monoclinic hafnium oxide, defect pair of copper at an interstitial site and a lutetium dopant on a hafnium site (Cu_i–Lu_Hf), charge +1, spin 1/2, about C1 symmetry, nucleus: Lu with 7 O at 2.14 to 2.32 Å, part of the defect, 2.99 Å from the atom with the most spin by DFT-HSE06 (remark: the isotropic part lacks core polarization) -> smallest-magnitude principal ¹⁷⁵Lu hyperfine value -7.43 MHz, principal ¹⁷⁵Lu hyperfine value (middle in size) -8.07 MHz, principal ¹⁷⁵Lu hyperfine value (largest in size) -8.38 MHz